DFT results

| crystal | symmetry | case | functional | adsorption energy of whole CH4 in r2SCAN [eV] |
|---|---|---|---|---|
| La3Zn3As3N2 | Pmmn, #59 | (012) facet | r2SCAN | -0.23 |
| YNi2 | P6/mmm, #191 | (11-22) facet | r2SCAN | -0.23 |
| TiPtGa | P63/mmc | (0001) surface | r2SCAN | -0.20 |
| Ca12NiCu11As12 | P-62m, #189 | (11-24) facet | r2SCAN | -0.18 |
| ScCu4Ag | F-43m, #216 | (111) facet | r2SCAN | -0.06 |
| Ba8SnO6 | I4/mmm, #139 | (001) facet | r2SCAN | -0.09 |
| ScNiGe | Pnma, #62 | (101) facet | r2SCAN | -0.24 |
| ZrCuSiAs-type LaZnAsO | P4/nmm, #129 | (102) facet | r2SCAN | -0.16 |
| ZnGa5HfN7 | C222, #21 | (101) facet | r2SCAN | -0.50 |
| KW6Te8 | R-3, #148 | (10-11) facet | r2SCAN | -0.16 |
| Mg3Hf5O13 | R-3 | (40-41) surface | r2SCAN | -0.36 |
| HfZnGa5P7 | C222 | (101) surface | r2SCAN | -0.64 |
| Sc2Nb3Al2Si2 | Pnma | (101) surface | r2SCAN | -0.29 |
| Sr7Ta2O12 | R32, #155 | (01-12) facet | r2SCAN | -0.24 |
| AcNiIrInGa | P4/nmm, #129 | (112) facet | r2SCAN | -0.20 |
| TaNbSi | Pnma | (210) surface | r2SCAN | -0.17 |